Computed values

Compound & Symmetry & Case & Theory & Remark & Result \\
\hline
CoBa2N2 & - & (001)-oriented film, around 13 Å in thickness, indices relative to the ordered structure's axes, outermost N exchanged for C & HSE06 & - & theoretical direct band gap 1.172 eV \\
BaThSb2 & R-3m & - & HSE06 & - & theoretical E_gap 0.2 eV \\
MgSc3Au2 & Pmc21 & Pb substituting for Mg, 1 in 4 & r2SCAN & - & substitutional energy 0.1 eV \\
Ruddlesden-Popper ZrBa2O4 & - & gold at the zirconium position, 1-in-5 replacement & PBEsol & - & substitutional energy 10.9 eV \\
trigonal Ag3LaSb2 & P-3m1, No. 164 & neutral lanthanum antisite on the silver site (6-fold site), 36 atoms per supercell, pure elements as reference & PBEsol & - & energy of formation -0.8 eV \\
hexagonal MoW2Ta2N5 & P-6m2, No. 187 & zirconium at the tantalum position, 1-in-8 replacement & SevenNet-0 (machine-learned potential) & - & substitutional energy -1.0 eV \\
InPdMg3 & - & (001)-oriented film, around 9 Å in thickness, indices relative to the ordered structure's axes, outermost In exchanged for Al & PBEsol & doubtful & N(E) within ~0.2 eV of E_F 0.562 states/eV per atom \\
trigonal Al2Ta5TiC4 & P3m1, No. 156 & silicon at the aluminum position (next to 6 Al and 6 Ta), 1-in-8 replacement & HSE06 & - & N(E) within ~0.4 eV of E_F 0.211 states/eV per atom \\